Calculated properties

Compound & Space group & System & Theory & Remark & Result \\
\hline
Al(C2H5)3I* → Al(C2H5)3* + I* on η2-CuAl(001) (Al/Cu-terminated, axis convention b < c < a) & - & - & optB88-vdW//rev-vdW-DF2 & the same calculation in rev-vdW-DF2 missed its lab check; only an estimate, as no saddle converged & activation barrier from the adsorbed reactant 0.50 eV \\
amorphous mixed oxide of indium, gallium and zinc in the atomic proportions 1:3:6 & - & Ga atom (bonded to 4 O at 1.82 to 1.90 Å), no defects, quench #8 & r2SCAN with semicore states & such values missed their lab check; a learned potential made the glass & quadrupole coupling C_Q of ⁷¹Ga 11.9 MHz \\
gaseous SiF(SH) & - & name: fluoro(sulfanyl)silicon & binary-encounter-Bethe (BEB) theory on G0W0 levels//ωB97X-D3(BJ) & not checked against measurements & total electron-impact ionization cross section at 10 eV 0.0422 Å²; total electron-impact ionization cross section at 12 eV 0.587 Å²; total electron-impact ionization cross section at 15 eV 1.61 Å²; total electron-impact ionization cross section at 20 eV 3.51 Å²; total electron-impact ionization cross section at 30 eV 6.10 Å²; total electron-impact ionization cross section at 50 eV 8.00 Å² \\
free-standing (101) slab of polar orthorhombic (Pca21) Hf0.5Zr0.5O2 with 8 cation layers & - & polar axis along c, alternating Hf and Zr planes, 2 OH⁻ adsorbed on the positive surface and 2 H⁺ on the negative surface per 37 Å² cell & LDA on r2SCAN+rVV10 geometries & not checked against measurements; includes the effect of the field from its faces' net charge; the bare film is only metastable; it may have no barrier to the lower form; only metastable & energy change from the bare film (per pair of charges put on the faces, taking up H2O, negative if favorable) -2.087 eV \\
amorphous mixed oxide of indium, gallium and zinc in the atomic proportions 2:3:1 & - & Ga atom (bonded to 4 O at 1.84 to 1.88 Å), no defects, quench #8 & LAK on r2SCAN geometries & such values missed their lab check; a learned potential made the glass & quadrupole coupling C_Q of ⁷¹Ga 11.4 MHz \\
AlN (aluminum nitride) & - & (S_N–V_Al) defect complex, charge +1, spin 3/2, about Cs symmetry, nucleus: Al with 4 N at 1.88 to 1.90 Å, 1.9 Å from the atom with the most spin, mean of 2 alike & PBEsol on HSE06 geometries & the ground state is unsure & quadrupole coupling eQVzz/h of ²⁷Al 4.05 MHz; net spin on the atom (in its Voronoi cell) 0.004 electrons \\
the reaction RuCl2(CO)3* → RuCl2(CO)2* + CO* on Al-terminated RuAl(100) precovered with 1.9 CH3CH(CH2)CH3 per nm² & - & 1.07 nm² cell & harmonic transition-state theory on r2SCAN+rVV10//rev-vdW-DF2 & the same calculation in rev-vdW-DF2 missed its lab check on clean surfaces' barriers; it may split as it lands; may be too fast, as any rise to the separated fragments isn't counted & log10 of the forward rate constant in s⁻¹ (200 °C) 4.0; log10 of the forward rate constant in s⁻¹ (300 °C) 5.2; log10 of the forward rate constant in s⁻¹ (400 °C) 6.1 \\
gaseous Mo(NtBu)2H & - & name: bis(tert-butylimido)hydridomolybdenum & G0W0@ωB97X-D3(BJ)//ωB97X-D3(BJ) & not checked against measurements & binding energy of occupied level 13 (counted from the highest, with levels of like energy grouped) 13.1 eV; binding energy of occupied level 14 (counted from the highest, with levels of like energy grouped) 13.9 eV; binding energy of occupied level 15 (counted from the highest, with levels of like energy grouped) 15.1 eV; binding energy of occupied level 16 (counted from the highest, with levels of like energy grouped) 15.3 eV; binding energy of occupied level 17 (counted from the highest, with levels of like energy grouped) 15.5 eV; binding energy of occupied level 18 (counted from the highest, with levels of like energy grouped) 17.6 eV \\
Pbcn-phase Hf0.5Zr0.5O2 with Ti substituting 12.5% of the cations & - & coherent with the (001) plane of the polar phase at -2% biaxial strain, in its own most stable orientation, one SQS supercell (Hf14Zr14Ti4O64) & r2SCAN+rVV10 & - & effective coordination number of Ti 5.6; mean bond length of Ti 1.961 Å; effective coordination number of Hf 5.8; mean bond length of Hf 2.074 Å; effective coordination number of Zr 5.7; mean bond length of Zr 2.091 Å \\
zinc-blende GaAs & F-43m & As on Ga's site next to C on As's site, charge -1, atom: Ga with 1 C at 2.05 Å and 3 As at 2.49 to 2.52 Å, 2.0 Å from the defect & PBEsol ΔSCF on r2SCAN geometries & such values missed their lab check, which had only other elements; one k-point can split like atoms by about 0.3 eV & core-level Ga 2p binding-energy shift (relative to the perfect crystal) -0.30 eV \\
CH3I adsorbed on Pt(111) & - & - & rev-vdW-DF2 & - & zero-point energy change on adsorption 0.02 eV; net Bader charge on the adsorbate 0.35 e; work function change on adsorption (one adsorbate per 1.29 nm²) -0.94 eV; highest harmonic wavenumber of the adsorbate 3098 cm-1 \\
amorphous Ta2O5 surface with an OH density of 4.7 nm⁻² & - & reaction O-Zr(C5H5)(NMe2)2* + H2O → O-Zr(C5H5)(NMe2)(OH)* + HNMe2 (co-reactant's ligand exchange; following O-H* + ZrCp(NMe2)3 → O-Zr(C5H5)(NMe2)2* + HNMe2; the grafted Zr is bonded to one O of the surface; one surface proton has also moved), 1.27 nm² surface cell & RPBE//r2SCAN+rVV10 & r2SCAN+rVV10 missed its lab check on barriers; a barrierless path may exist; a lower path may exist; one patch of a glass that a learned potential made; the starting surface has a lower form & activation barrier (from an intermediate) 1.09 eV; transition-state energy (relative to the separated reactants) 0.89 eV \\
hexagonal wurtzite Al0.75Y0.25N(0001) slab between the C-terminated (111) surfaces of two TaC electrodes shorted together & - & 8 cation planes in the film, cation-ordered with zigzag chains of the minority species, lattice mismatch taken up by straining the rock-salt TaC, sharp-interface monodomain model & LDA on r2SCAN+rVV10 geometries & the same calculation in HSE06 missed its lab check; the electrode is strained by up to 6.2% & electron barrier (interface that the polarization points away from) 0.94 eV; electron barrier (interface that the polarization points toward) 1.76 eV; hole barrier (interface that the polarization points away from) 1.84 eV; hole barrier (interface that the polarization points toward) 1.02 eV \\
NH2_ad on the molybdenum (321) facet already bearing Cp ligands at a surface density of 2.4 nm⁻² & - & surface cell area 1.67 nm² & rev-vdW-DF2 & the layer rearranges into a lower form than its reference & net Bader charge on the adsorbate -0.53 e; work function change on adsorption -0.10 eV; highest harmonic wavenumber of the adsorbate 3407 cm-1 \\
gas-phase reaction CH2CHNCCH2 → CH2CN + CH2CH & - & - & rev-vdW-DF2//PBE0-D3(BJ) & not checked against measurements & reaction enthalpy at 298 K 296.2 kJ/mol \\
an adlayer of SiF on Rh(100) & - & 1.16 nm² cell & rev-vdW-DF2 & - & mean formation energy per adsorbate (0.9 per nm², against HF(g), SiH4(g) and H2(g)) -3.83 eV; mean formation energy per adsorbate (5.2 per nm², against HF(g), SiH4(g) and H2(g)) -3.92 eV; mean formation energy per adsorbate (7.7 per nm², against HF(g), SiH4(g) and H2(g)) -3.86 eV; mean formation energy per adsorbate (10.3 per nm², against HF(g), SiH4(g) and H2(g)) -3.61 eV; mean formation energy per adsorbate (11.2 per nm², against HF(g), SiH4(g) and H2(g)) -3.47 eV; mean formation energy per adsorbate (12.0 per nm², against HF(g), SiH4(g) and H2(g)) -3.32 eV \\
gaseous Hf2(thd)2(OiPr)6 in the saturated vapor over solid Hf2(thd)2(OiPr)6 & - & molecular crystal, space group P-1, 1 formula unit per primitive cell, an ordered model of a disordered crystal & rev-vdW-DF2 & this method missed its lab check on differences between like compounds; melting and decomposition are ignored; this method overstates metal-organics' vapor pressures, on average over tenfold; a very soft mode may overstate the entropy and pressure; this functional's sublimation energies depend on the pseudopotentials & mole fraction (at the temperature where the vapor pressure is 1 Torr) 0.39 \\
GaN (gallium nitride) & - & Ru_i, defect charge of 0 & r²SCAN & the ground state's spin is unsure & Bader charge of N (one atom 1.8 Å from the defect's centre) -1.29 e; Bader charge of N (one atom 2.2 Å from the defect's centre) -1.59 e; Bader charge of Ga (mean over 2 atoms 2.2 Å from the defect's centre) 1.34 e; Bader charge of N (one atom 2.3 Å from the defect's centre) -1.59 e; Bader charge of Ga (one atom 2.5 Å from the defect's centre) 1.60 e; Bader charge of Ga (one atom 2.6 Å from the defect's centre) 1.60 e \\
thermal ALD of HfSi on Si-terminated HfSi(210) (axes b < c < a) from Hf(CH3)2Cp2, then SiH4 & - & doses: 10 Pa for 2 s then 100 Pa for 10 s, with 5 s purges & a mean-field microkinetic model on RPBE//rev-vdW-DF2 (worse than guessing on published processes) & this model missed its lab check; the model has no sink for the precursor's carbon, so any that stays limits growth; no growth of HfSi; that may be false, as this functional puts deposition too far uphill & net Hf growth per cycle (100 °C) 0.00 atoms/nm²; net Si growth per cycle (100 °C) 0.00 atoms/nm²; net Hf growth per cycle (200 °C) 0.00 atoms/nm²; net Si growth per cycle (200 °C) 0.00 atoms/nm²; net Hf growth per cycle (300 °C) 0.00 atoms/nm²; net Si growth per cycle (300 °C) 0.00 atoms/nm² \\
reactant-side complex (gas-phase ligand exchange, ZrH2Cl2 + BH3 → ZrH3Cl + BH2Cl) & - & S = 0 & PBE0-D3(BJ)//ωB97X-D3(BJ) & not checked against measurements & enthalpy at 298 K relative to the separated reactants -249.6 kJ/mol \\
α-quartz silica & - & (Ge_Si–Cu_i) defect complex, charge +2, spin 1/2, about C1 symmetry, nucleus: O with 1 Si at 1.68 Å, 1 Ge at 1.78 Å and 1 Cu at 2.16 Å, 2.16 Å from the atom with the most spin & r2SCAN on HSE06 geometries & the sign means little, as η is near 1 & quadrupole coupling eQVzz/h of ¹⁷O 5.59 MHz \\
sapphire (alumina) & - & (Ge_Al–V_O) defect complex, total magnetic moment 0 μB for q = -1 and 1 μB for q = -2 & DD-r2SCAN & a lower electronic state was found; one vibration describes it poorly; such values missed their lab check & Huang Rhys factor (charge -1, from the geometry of charge -2) 44; effective phonon energy (charge -1, along the -1/-2 configuration coordinate) 26 meV; Huang Rhys factor (charge -2, from the geometry of charge -1) 78; effective phonon energy (charge -2, along the -1/-2 configuration coordinate) 27 meV \\
β-silicon nitride & P6_3/m, hexagonal & Tc_Si, charge +1, spin 1, about Cs symmetry, nucleus: Si with 4 N at 1.72 to 1.73 Å, 3.0 Å from the atom with the most spin, mean of 2 alike & HSE06 & the isotropic part lacks core polarization & isotropic ²⁹Si hyperfine coupling a -7.53 MHz; axial ²⁹Si hyperfine coupling b (A∥ = a + 2b) -1.10 MHz \\
aminated monoclinic HfO2(001), with 3.8 bridging NH2 and 3.8 bridging OH per nm², then modified (NH2 replaced by Cl: 3.8 per nm²) & - & recoil ejection of HfCl from the surface, HfCl (bridging ligands included) given a 14.53 eV kick normal to and out of the surface, 5 Hf-O and 1 Cl-Hf bonds to the surface, Hf lying 2.26 Å below the top atom, 1.06 nm² lateral cell, 0 K, one MD run & r2SCAN molecular dynamics & may be off, as the trajectory didn't conserve energy well & angle of its flight from the normal (as the HfClO(OH) comes clear) 20 degrees; kinetic energy of its lateral motion (as the HfClO(OH) comes clear) 0.16 eV; kinetic energy of its rotation and vibration (as the HfClO(OH) comes clear) 1.22 eV; kinetic energy of the slab (as the HfClO(OH) comes clear) 2.85 eV; largest displacement in the slab (as the HfClO(OH) comes clear) 2.23 Å \\
clean rutile TiO2 (110) surface & - & ordered monolayer of the carboxylic acid C12H25NO2 (R-COOH → RCOO* + H*, R = 11-aminoundecyl, H* on a surface anion), 5.23 molecules/nm², 2 per cell & rev-vdW-DF2 & this kind of calculation missed its lab check; sensitive to the slab's thickness; such tilts were far too large; not every molecule is bonded to the surface; protons moved, so the layer isn't quite the equation's product & mean tilt of the tails from the surface normal 28 degrees \\
TS1 for Y-O cleavage of YF2(H2O)-OY(OH)2(H2O) (Y2O3 cluster model) by HF + H3O⁺ in aqueous solution & - & 3 further explicit waters, etchant at 1 mol/L, its parts already together, a path on which the metal first binds the new group; at this point: Y-F forms & B3LYP-D4/C-PCM & - & angle between the forming bond and the bond to the leaving group 68 degrees \\
SiHCl3* → SiHCl2* + Cl* on the Si-terminated CoSi2(111) surface with 0.7 iPr-DAD/nm² preadsorbed & - & 1.49 nm² cell, iPr-dad: 1,4-diisopropyl-1,4-diazabutadiene & rev-vdW-DF2 & - & Cl-Si distance in the transition state (breaking bond) 2.22 Å; magnitude of the transition state's imaginary frequency (rigid slab) 69 cm-1; net Bader charge on the adsorbate in the transition state -0.44 e; zero-point correction to the forward barrier -0.04 eV \\
the reaction H2O2* → OOH* + H* on Ir(111) precovered with 2.5 Me-amd per nm² & - & 1.61 nm² cell, Me-amd: N,N'-dimethylacetamidinate & harmonic transition-state theory on optB88-vdW//rev-vdW-DF2 & the same calculation in rev-vdW-DF2 missed its lab check on clean surfaces' barriers & log10 of the forward rate constant in s⁻¹ (200 °C) 8.4; log10 of the forward rate constant in s⁻¹ (300 °C) 9.0; log10 of the forward rate constant in s⁻¹ (400 °C) 9.4 \\
the aqueous cleavage of the Si-N bond of SiF2-NH in the ring SiF2NH(SiH2NH) (a cluster model of silicon nitride) by water (helped by H3PO4) & - & 3 further explicit waters, etchant at 1 mol/L, an alternative to the lowest path found, associative path & ωB97M-V/C-PCM//B3LYP-D4 & this method missed its lab check; ωB97M-V's Si-N barriers are far below those from measured etch rates & Gibbs energy barrier at 25 °C (largest rise from the reactants or any minimum reached first) 82.5 kJ/mol \\
amorphous In-Ga-Zn oxide (In:Ga:Zn = 1:1:2) & - & O atom (bonded to 2 In, 1 Ga and 1 Zn; 3.91 Å from the defect) at an O vacancy with one H 2.4 Å away (charge -1; as H on metal; the missing O was bonded to 1 In, 1 Ga and 2 Zn; the metals nearest to the vacant site are Zn at 1.5 Å, Zn at 1.6 Å, In at 2.0 Å, Ga at 3.0 Å and Ga at 3.6 Å) & HSE06 on r2SCAN geometries & such values missed their lab check; a learned potential made the glass; it may ionize in a larger cell; metals trap two of the electrons, and in HSE06 such forms are almost never as stable as charge +1; includes a lasting rearrangement of the glass & quadrupole coupling C_Q of ¹⁷O 2.41 MHz \\
the aqueous cleavage of the Ga-As bond of GaCl2(H2O)-AsH2 (a cluster model of GaAs) by water & - & 3 further explicit waters, in pure water, hydrolysis & PBE0-D3(BJ)/SMD//B3LYP-D4 & this method missed its lab check; in ωB97M-V/SMD it lies below a neighboring minimum, so is no barrier from that side; includes the metal's uptake of water; the metal may hold too few waters & Gibbs energy of the second transition state relative to the separated reactants (Ga-As breaks, 25 °C) 32.9 kJ/mol \\
non-crystalline Ga-Zn oxide of metal composition Ga:Zn = 1:2 & - & O atom (bonded to 1 Ga and 3 Zn; 3.01 Å from the defect) at an O vacancy (charge 0; the missing O was bonded to 1 Ga and 2 Zn; nearest metals Ga at 1.5 Å, Zn at 1.5 Å, Zn at 2.1 Å, Ga at 3.2 Å and Zn at 3.4 Å) & r²SCAN & such values missed their lab check; a learned potential made the glass & quadrupole coupling C_Q of ¹⁷O 2.09 MHz; field-gradient asymmetry η 0.83 \\